1. Sc3SbS2 (C2/c): r²SCAN spread of SC gap Δ(k) over the FS, r2SCAN 51 %, ξ$_{0}$ (clean limit, r2SCAN) 220 nm, London magnetic penetration depth of the defect-free crystal from r2SCAN 68 nm, λ$_{ep}$⟨(ħω)²⟩ with the r²SCAN functional 211 meV², ω$_{log}$ (r2SCAN) 16.7 meV
2. Ti$_{3}$Re (Fm$\bar{3}$m, No. 225): r²SCAN density ρ 8.57 g/cm^3, decomposition energy ΔE$_{d}$ (compound minus competing phases) 39 meV atom⁻¹, crystal binding energy relative to isolated atoms 5.63 eV/atom, electronic DOS g(E$_{F}$) 1.07 per eV per atom